DFT results

calcium aluminum boride (CaAlB14) [Imma, no. 74]
functional: r²SCAN
field gradient Vzz (Ca): 2.33 ×10²¹ V/m²
field gradient's asymmetry (Ca): 0.78
quadrupole coupling size (Ca): 2.29 MHz
highest NQR line (Ca): 0.459 MHz
field gradient Vzz (Al): 3.91 ×10²¹ V/m²
field gradient's asymmetry (Al): 0.85

cesium plutonium selenide (Cs2PuSe3) [C2/c, no. 15]
functional: r2SCAN+rVV10
field gradient Vzz (Cs): 6.32 ×10²¹ V/m²
field gradient's asymmetry (Cs): 0.28
quadrupole coupling size (Cs): 0.525 MHz
highest NQR line (Cs): 0.112 MHz

DyCo2B2 [I4/mmm]
functional: r²SCAN
field gradient Vzz (Co): 1.34 ×10²¹ V/m²
field gradient's asymmetry (Co): 0.00
quadrupole coupling size (Co): 13.6 MHz
highest NQR line (Co): 2.91 MHz
field gradient Vzz (B): 0.99 ×10²¹ V/m²
field gradient's asymmetry (B): 0.00

intermetallic SrMgSn3 [I-4m2, no. 119]
functional: r²SCAN
field gradient Vzz (Sr): 3.15 ×10²¹ V/m²
field gradient's asymmetry (Sr): 0.00
quadrupole coupling size (Sr): 23.3 MHz
highest NQR line (Sr): 3.88 MHz
field gradient Vzz (Mg): -0.41 ×10²¹ V/m²
field gradient's asymmetry (Mg): 0.00

Ta2V4Au3C3 [C2/c]
functional: r²SCAN
field gradient Vzz (Ta): 8.84 ×10²¹ V/m²
field gradient's asymmetry (Ta): 0.05
quadrupole coupling size (Ta): 677 MHz
highest NQR line (Ta): 145 MHz

strontium iron americium oxide (SrFe2AmO6) [Pmn2_1, no. 31]
functional: r2SCAN+U
field gradient Vzz (Sr): 7.08 ×10²¹ V/m²
field gradient's asymmetry (Sr): 0.22
quadrupole coupling size (Sr): 52.2 MHz
highest NQR line (Sr): 8.67 MHz
field gradient Vzz (Fe): -3.19 ×10²¹ V/m²
field gradient's asymmetry (Fe): 0.41

potassium rhenium fluoride (K2ReF8) [Pnma, no. 62]
functional: r²SCAN
field gradient Vzz (Re): -19.1 ×10²¹ V/m²
field gradient's asymmetry (Re): 0.45
quadrupole coupling size (Re): 895 MHz
highest NQR line (Re): 259 MHz

intermetallic Ca5AgAu2 [I4/mcm, no. 140]
functional: r²SCAN
field gradient Vzz (Ag): -2.98 ×10²¹ V/m²
field gradient's asymmetry (Ag): 0.00

cesium gold bromide (CsAuBr6) [P-1, no. 2]
functional: r2SCAN+rVV10
field gradient Vzz (Cs): -4.80 ×10²¹ V/m²
field gradient's asymmetry (Cs): 0.28
quadrupole coupling size (Cs): 0.398 MHz
highest NQR line (Cs): 0.085 MHz

magnesium nickel iron oxide (MgNiFe4O8) [C2/m, no. 12]
functional: r2SCAN+U
field gradient Vzz (Mg): 0.30 ×10²¹ V/m²
field gradient's asymmetry (Mg): 0.32
quadrupole coupling size (Mg): 1.45 MHz
highest NQR line (Mg): 0.427 MHz
field gradient Vzz (Ni): 1.83 ×10²¹ V/m²
field gradient's asymmetry (Ni): 0.02

ordered KHg0.5Zn0.5F3 [Fm-3m, no. 225]
functional: r²SCAN
field gradient Vzz (K): 0.00 ×10²¹ V/m²
field gradient Vzz (Hg): 0.00 ×10²¹ V/m²
field gradient Vzz (Zn): 0.00 ×10²¹ V/m²
field gradient Vzz (F): 9.95 ×10²¹ V/m²
field gradient's asymmetry (F): 0.00

lanthanum scandium telluride (La4ScTe5) [I4/mmm, no. 139]
functional: r2SCAN+rVV10
field gradient Vzz (Sc): -2.95 ×10²¹ V/m²
field gradient's asymmetry (Sc): 0.00
quadrupole coupling size (Sc): 15.7 MHz
highest NQR line (Sc): 3.37 MHz

Sr2Rh4InSn3 [P-4m2]
functional: r²SCAN
field gradient Vzz (Sr): 1.58 ×10²¹ V/m²
field gradient's asymmetry (Sr): 0.10
quadrupole coupling size (Sr): 11.6 MHz
highest NQR line (Sr): 1.94 MHz
field gradient Vzz (In): -0.92 ×10²¹ V/m²
field gradient's asymmetry (In): 0.00

LaMg2Ga6 [P6/mmm]
functional: r²SCAN
field gradient Vzz (La): -0.40 ×10²¹ V/m²
field gradient's asymmetry (La): 0.00
quadrupole coupling size (La): 2.01 MHz
highest NQR line (La): 0.430 MHz
field gradient Vzz (Mg): 0.32 ×10²¹ V/m²
field gradient's asymmetry (Mg): 0.00

KTlGeO4 [P2_1/m, no. 11]
functional: r²SCAN
field gradient Vzz (K): -2.49 ×10²¹ V/m²
field gradient's asymmetry (K): 0.03
quadrupole coupling size (K): 3.62 MHz
highest NQR line (K): 1.81 MHz
field gradient Vzz (Tl): -12.6 ×10²¹ V/m²
field gradient's asymmetry (Tl): 0.98

Rb3UF8 [I4/mmm]
functional: r2SCAN+U
field gradient Vzz (F): 6.10 ×10²¹ V/m²
field gradient's asymmetry (F): 0.13